Simulation summary

| crystal | symmetry | case | method | remark | result |
|---|---|---|---|---|---|
| Cu2Te | #63 | v_Cu^{0} (10-fold site), 36-atom cell, Te-rich | MACE-MPA-0 (machine-learned potential) | doubtful: it includes the strain energy of another functional's geometry | formation enthalpy 0.4 eV |
| Nb4W2RuCu | R-3m | neutral Nb vacancy (next to 3 Cu, 1 Ru and 4 W), 32-atom cell | DFT (r2SCAN) | - | D(E) averaged from about 0.4 eV below to about 0.4 eV above E_F 0.591 states/eV per atom |
| Mo3Ta3C4 | #99 | Ta_Mo^{0} (site 1 of 3), 40-atom cell | hybrid DFT (HSE06) | - | D(E) averaged from about 0.4 eV below to about 0.4 eV above E_F 0.361 states/eV per atom |
| CoNiSi4 | Pmmn | Cu substituting for Co, 1 in 4 | DFT (PBEsol) | doubtful | ΔE_sub 2.3 eV |